First-principles data

## Ge$_2$P$_2$Te, freestanding sheet
PW91 results
remark: doubtful
density of states N(E) averaged over approximately E$_F$ ± 0.2 eV: 0.385 states/eV per atom

## AgPd$_2$FeO$_4$ (silver palladium iron oxide) [#12], ε$_{biax}$ = -3% in the (001) plane
GGA-PBEsol results
density of states N(E) averaged over approximately E$_F$ ± 0.2 eV: 0.611 states/eV per atom
DOS spin polarization near E$_F$: -20.87 %
largest single-site spin moment (m$_{max}$): 1.675 μ_B
average of the two in-plane principal stresses (tension taken as positive): -9.009 GPa

## Ti$_2$SiGe [#47], ε = +1.6% along [100], all other strain components zero
r²SCAN results
density of states N(E) averaged over approximately E$_F$ ± 0.2 eV: 0.521 states/eV per atom

## MnNiAl intermetallic [#194]
LDA results
density of states N(E) averaged over approximately E$_F$ ± 0.2 eV: 0.695 states/eV per atom
DOS spin polarization near E$_F$: -38.46 %
largest single-site spin moment (m$_{max}$): 2.940 μ_B

## NbSSe [#187]
LDA results
density of states N(E) averaged over approximately E$_F$ ± 0.2 eV: 0.901 states/eV per atom

## Ni$_3$Cu$_3$Sn$_2$ intermetallic [#25]
WC results
density of states N(E) averaged over approximately E$_F$ ± 0.2 eV: 0.546 states/eV per atom

## AsRuO$_3$ [#160]
r²SCAN results
density of states N(E) averaged over approximately E$_F$ ± 0.2 eV: 0.675 states/eV per atom

## MnS (manganese sulfide) [#129], at 2 gigapascals
LDA results
density of states N(E) averaged over approximately E$_F$ ± 0.2 eV: 0.848 states/eV per atom
mean Fermi velocity ⟨v$_F$⟩: 2.534 10⁵ m/s
DOS spin polarization near E$_F$: -22.70 %
largest single-site spin moment (m$_{max}$): 0.983 μ_B
lab value: MnS (α, Fm-3m) at ambient pressure: ordered moment 5 μB (for Mn, low temperature, neutron diffraction)

## PdPtSi (palladium platinum silicide) [#189]
LDA results
density of states N(E) averaged over approximately E$_F$ ± 0.2 eV: 0.182 states/eV per atom

## CrBr$_2$ (chromium bromide) [#164], at 3 gigapascals
r2SCAN+rVV10 results
density of states N(E) averaged over approximately E$_F$ ± 0.2 eV: 1.122 states/eV per atom
mean Fermi velocity ⟨v$_F$⟩: 1.693 10⁵ m/s
DOS spin polarization near E$_F$: 100 %
largest single-site spin moment (m$_{max}$): 3.643 μ_B

## Pd$_2$InSb (palladium indium antimonide) [#51]
GGA-PBE results
density of states N(E) averaged over approximately E$_F$ ± 0.2 eV: 0.357 states/eV per atom

## MoFe2B4 [Immm], -0.5% uniaxial strain along [010]
GGA-PBEsol results
density of states N(E) averaged over approximately E$_F$ ± 0.2 eV: 0.546 states/eV per atom
DOS spin polarization near E$_F$: -63.81 %
largest single-site spin moment (m$_{max}$): 0.726 μ_B
elastic strain energy: 0.259 meV atom⁻¹
σ$_{uniaxial}$ (tensile > 0): -1.551 GPa

## Nb2W2Mo [C2/m], -3% biaxial strain in the (001) plane
GGA-PBE results
density of states N(E) averaged over approximately E$_F$ ± 0.2 eV: 0.485 states/eV per atom

## Hf$_2$GeSi$_3$ [#5], at the lattice parameters of Ti$_2$GeSi$_3$
GGA-PBEsol results
density of states N(E) averaged over approximately E$_F$ ± 0.2 eV: 0.275 states/eV per atom

## zinc-blende WN
r²SCAN results
density of states N(E) averaged over approximately E$_F$ ± 0.2 eV: 0.883 states/eV per atom
mean Fermi velocity ⟨v$_F$⟩: 4.988 10⁵ m/s
E − E$_{WZ}$: 303.1 meV atom⁻¹

## TiIrO$_4$ (titanium iridium oxide) [#119], [110] axis strained uniaxially by +1%
SCAN results
density of states N(E) averaged over approximately E$_F$ ± 0.2 eV: 0.576 states/eV per atom